CaLaPtCu [P3m1] by r2SCAN meta-GGA => resistivity from phonons at 300 K (in the basal plane) 58.33 μΩ cm, resistivity from phonons at 300 K (along c) 25.09 μΩ cm, electron-phonon coupling constant λ 0.350, electrons' mean free path at 300 K 5.712 nm
TaRh$_{2}$Ga [I4/mmm] by r2SCAN meta-GGA => resistivity from phonons at 300 K (in the basal plane) 92.09 μΩ cm, resistivity from phonons at 300 K (along c) 14.90 μΩ cm, electron-phonon coupling constant λ 0.277, electrons' mean free path at 300 K 9.568 nm
SrRuSi$_{3}$ [I4mm], keeping the SrRuGe$_{3}$ lattice by DFT (PBEsol) => resistivity from phonons at 300 K (in the basal plane) 61.62 μΩ cm, resistivity from phonons at 300 K (along c) 78.56 μΩ cm, electron-phonon coupling constant λ 0.915, electrons' mean free path at 300 K 2.691 nm
V$_{2}$In [I4/mmm], under uniaxial strain of +3% in the [001] direction, other dimensions fixed by DFT (PBEsol) => resistivity from phonons at 300 K (in the basal plane) 12.48 μΩ cm, resistivity from phonons at 300 K (along c) 85.33 μΩ cm, electron-phonon coupling constant λ 0.271, electrons' mean free path at 300 K 7.177 nm
Ti3W3Al2C4 [P3m1] by r2SCAN meta-GGA => resistivity from phonons at 300 K (in the basal plane) 58.11 μΩ cm, resistivity from phonons at 300 K (along c) 717.8 μΩ cm, electron-phonon coupling constant λ 0.545, electrons' mean free path at 300 K 2.626 nm
Y$_{2}$Sc$_{2}$CAs$_{2}$ [I4/mmm] by r2SCAN meta-GGA (remark: doubtful) => resistivity from phonons at 300 K (in the basal plane) 117.6 μΩ cm, resistivity from phonons at 300 K (along c) 168.4 μΩ cm, electron-phonon coupling constant λ 0.937, electrons' mean free path at 300 K 1.419 nm
Rh$_{3}$In [P6$_{3}$/mmc] by r2SCAN meta-GGA => resistivity from phonons at 300 K (in the basal plane) 18.16 μΩ cm, resistivity from phonons at 300 K (along c) 18.57 μΩ cm, electron-phonon coupling constant λ 0.266, electrons' mean free path at 300 K 8.077 nm
Mg$_{5}$Zn [P$\bar{6}$2m] by DFT (PBEsol) => resistivity from phonons at 300 K (in the basal plane) 8.674 μΩ cm, resistivity from phonons at 300 K (along c) 6.021 μΩ cm, electron-phonon coupling constant λ 0.339, electrons' mean free path at 300 K 15.04 nm
Mg$_{2}$TiSn [P4/mmm] by r2SCAN meta-GGA => resistivity from phonons at 300 K (in the basal plane) 17.18 μΩ cm, resistivity from phonons at 300 K (along c) 18.82 μΩ cm, electron-phonon coupling constant λ 0.205, electrons' mean free path at 300 K 10.32 nm
HfTiNS [R3m] by r2SCAN meta-GGA => resistivity from phonons at 300 K (in the basal plane) 40.18 μΩ cm, resistivity from phonons at 300 K (along c) 36.34 μΩ cm, electron-phonon coupling constant λ 0.874, electrons' mean free path at 300 K 2.608 nm
Ti$_{4}$GaSnN$_{2}$ [P$\bar{6}$m2], keeping the Zr$_{4}$GaSnN$_{2}$ lattice by r2SCAN meta-GGA => resistivity from phonons at 300 K (in the basal plane) 46.16 μΩ cm, resistivity from phonons at 300 K (along c) 250.9 μΩ cm, electron-phonon coupling constant λ 0.759, electrons' mean free path at 300 K 2.449 nm
LaAl$_{2}$B$_{2}$ [P$\bar{3}$m1] by r2SCAN meta-GGA => resistivity from phonons at 300 K (in the basal plane) 20.23 μΩ cm, resistivity from phonons at 300 K (along c) 20.51 μΩ cm, electron-phonon coupling constant λ 0.404, electrons' mean free path at 300 K 7.261 nm
AgLa$_{2}$Zn$_{3}$Al$_{4}$ [P$\bar{4}$m2] by r2SCAN meta-GGA => resistivity from phonons at 300 K (in the basal plane) 16.57 μΩ cm, resistivity from phonons at 300 K (along c) 23.45 μΩ cm, electron-phonon coupling constant λ 0.316, electrons' mean free path at 300 K 9.428 nm
TaHfC2 [R3m] by r2SCAN meta-GGA => resistivity from phonons at 300 K (in the basal plane) 43.11 μΩ cm, resistivity from phonons at 300 K (along c) 109.3 μΩ cm, electron-phonon coupling constant λ 0.865, electrons' mean free path at 300 K 2.444 nm
Ca$_{4}$AuZn [P4/mmm] by r2SCAN meta-GGA => resistivity from phonons at 300 K (in the basal plane) 20.94 μΩ cm, resistivity from phonons at 300 K (along c) 15.81 μΩ cm, electron-phonon coupling constant λ 0.297, electrons' mean free path at 300 K 9.657 nm
Sr$_{2}$OsGa [R3m] by r2SCAN meta-GGA => resistivity from phonons at 300 K (in the basal plane) 21.43 μΩ cm, resistivity from phonons at 300 K (along c) 30.82 μΩ cm, electron-phonon coupling constant λ 0.254, electrons' mean free path at 300 K 10.63 nm
BaAuAl2Ge [I4mm] by r2SCAN meta-GGA => resistivity from phonons at 300 K (in the basal plane) 19.47 μΩ cm, resistivity from phonons at 300 K (along c) 107.0 μΩ cm, electron-phonon coupling constant λ 0.351, electrons' mean free path at 300 K 9.641 nm
RhPd [P$\bar{6}$m2] by DFT (PBEsol) => resistivity from phonons at 300 K (in the basal plane) 19.22 μΩ cm, resistivity from phonons at 300 K (along c) 16.53 μΩ cm, electron-phonon coupling constant λ 0.585, electrons' mean free path at 300 K 3.080 nm
CaY$_{2}$SnN [P4/mmm] by r2SCAN meta-GGA => resistivity from phonons at 300 K (in the basal plane) 36.38 μΩ cm, resistivity from phonons at 300 K (along c) 38.80 μΩ cm, electron-phonon coupling constant λ 0.314, electrons' mean free path at 300 K 6.279 nm
BaMg [P4/mmm] by DFT (PBEsol) => resistivity from phonons at 300 K (in the basal plane) 28.03 μΩ cm, resistivity from phonons at 300 K (along c) 28.24 μΩ cm, electron-phonon coupling constant λ 0.363, electrons' mean free path at 300 K 6.426 nm
Sc$_{2}$PC [R$\bar{3}$m], keeping the Sc$_{2}$PO lattice by DFT (PBEsol) => resistivity from phonons at 300 K (in the basal plane) 12.39 μΩ cm, resistivity from phonons at 300 K (along c) 15.41 μΩ cm, electron-phonon coupling constant λ 0.364, electrons' mean free path at 300 K 8.328 nm
LaCuAl$_{3}$ [I4mm] by r2SCAN meta-GGA => resistivity from phonons at 300 K (in the basal plane) 12.63 μΩ cm, resistivity from phonons at 300 K (along c) 19.06 μΩ cm, electron-phonon coupling constant λ 0.238, electrons' mean free path at 300 K 15.60 nm
BaNiGa$_{2}$ [R$\bar{3}$m], keeping the BaIrGa$_{2}$ lattice by DFT (PBEsol) => resistivity from phonons at 300 K (in the basal plane) 30.65 μΩ cm, resistivity from phonons at 300 K (along c) 106.2 μΩ cm, electron-phonon coupling constant λ 0.723, electrons' mean free path at 300 K 3.788 nm
W$_{3}$TaGeSi$_{7}$ [P4mm] by r2SCAN meta-GGA => resistivity from phonons at 300 K (in the basal plane) 16.34 μΩ cm, resistivity from phonons at 300 K (along c) 35.47 μΩ cm, electron-phonon coupling constant λ 0.197, electrons' mean free path at 300 K 17.37 nm
HfZrSn [I4mm], on the lattice of HfNbSn by DFT (PBEsol) => resistivity from phonons at 300 K (in the basal plane) 55.87 μΩ cm, resistivity from phonons at 300 K (along c) 28.99 μΩ cm, electron-phonon coupling constant λ 0.355, electrons' mean free path at 300 K 6.266 nm
Pt5AuIn2 [I4/mmm] by r2SCAN meta-GGA => resistivity from phonons at 300 K (in the basal plane) 19.91 μΩ cm, resistivity from phonons at 300 K (along c) 20.77 μΩ cm, electron-phonon coupling constant λ 0.288, electrons' mean free path at 300 K 8.545 nm
RuRh [P4/nmm] by r2SCAN meta-GGA => resistivity from phonons at 300 K (in the basal plane) 8.232 μΩ cm, resistivity from phonons at 300 K (along c) 10.72 μΩ cm, electron-phonon coupling constant λ 0.604, electrons' mean free path at 300 K 5.514 nm
RuPt3 [I4/mmm] by r2SCAN meta-GGA => resistivity from phonons at 300 K (in the basal plane) 8.966 μΩ cm, resistivity from phonons at 300 K (along c) 19.13 μΩ cm, electron-phonon coupling constant λ 0.362, electrons' mean free path at 300 K 6.139 nm
Ta$_{2}$GaC MAX phase [P6$_{3}$/mmc] by DFT (PBEsol) => resistivity from phonons at 300 K (in the basal plane) 13.76 μΩ cm, resistivity from phonons at 300 K (along c) 42.52 μΩ cm, electron-phonon coupling constant λ 0.385, electrons' mean free path at 300 K 7.693 nm
TiTa$_{2}$W$_{3}$N$_{6}$ [P3m1] by DFT (PBEsol) (remark: doubtful) => resistivity from phonons at 300 K (in the basal plane) 151.7 μΩ cm, resistivity from phonons at 300 K (along c) 1291 μΩ cm, electron-phonon coupling constant λ 2.334, electrons' mean free path at 300 K 1.059 nm
ScNiSi [P$\bar{6}$2m], keeping the ScNiAl lattice by DFT (PBEsol) => resistivity from phonons at 300 K (in the basal plane) 46.01 μΩ cm, resistivity from phonons at 300 K (along c) 21.09 μΩ cm, electron-phonon coupling constant λ 0.245, electrons' mean free path at 300 K 7.482 nm
AgPd [P4/nmm], periodic 4/4 multilayer by DFT (PBEsol) => resistivity from phonons at 300 K (in the basal plane) 9.505 μΩ cm, resistivity from phonons at 300 K (along c) 14.92 μΩ cm, electron-phonon coupling constant λ 0.367, electrons' mean free path at 300 K 14.77 nm